DFT results

FrCs2Ag3Sb2 in R-3m / DFT-HSE06 / calculated smallest direct gap: 1.906 eV
PtS4Sn in #74, lattice parameters set to SnPtSe4 values / HSE12s / calculated smallest direct gap: 2.028 eV